{"formula": "MnInBr2Cl", "sg": "P2_1/m", "xc": "r2SCAN+U+rVV10", "m*_DOS,h [m₀]": 6.5, "effective DOS N_v (T = 300 K) [per cm³]": 4.2e+20, "energy separation to the next valence band of the same spin [eV]": 0.00}
{"formula": "LiAgBr4", "sg": "C2/c", "xc": "r2SCAN+rVV10", "m*_DOS,h [m₀]": 1.9, "effective DOS N_v (T = 300 K) [per cm³]": 6.4e+19, "E(VB) − E(VB−1) [eV]": 0.01}
{"formula": "Sn5S2Br6", "sg": "C2/m", "xc": "r2SCAN+rVV10", "m*_DOS,h [m₀]": 3.1, "effective DOS N_v (T = 300 K) [per cm³]": 1.4e+20, "E(VB) − E(VB−1) [eV]": 0.09}
{"formula": "HoI2Cl", "sg": "C2/m", "xc": "r2SCAN+rVV10", "m*_DOS,h [m₀]": 1.2, "effective DOS N_v (T = 300 K) [per cm³]": 3.3e+19, "E(VB) − E(VB−1) [eV]": 0.39}
{"formula": "KY2CuBr8", "sg": "P-1", "xc": "r2SCAN+rVV10", "m*_DOS,h [m₀]": 8.7, "effective DOS N_v (T = 300 K) [per cm³]": 6.4e+20, "E(VB) − E(VB−1) [eV]": 0.27}
{"formula": "SnGe2Se3", "sg": "P21/m", "xc": "r2SCAN+rVV10", "m*_DOS,h [m₀]": 0.43, "effective DOS N_v (T = 300 K) [per cm³]": 7.1e+18, "E(VB) − E(VB−1) [eV]": 0.30}
{"formula": "ErCl3", "sg": "C2/m", "xc": "r2SCAN+rVV10", "m*_DOS,h [m₀]": 3.2, "effective DOS N_v (T = 300 K) [per cm³]": 1.4e+20, "E(VB) − E(VB−1) [eV]": 0.19}
{"formula": "NiClF3", "sg": "P1", "xc": "r2SCAN+U+rVV10", "m*_DOS,h [m₀]": 12, "effective DOS N_v (T = 300 K) [per cm³]": 1e+21, "energy separation to the next valence band of the same spin [eV]": 0.05}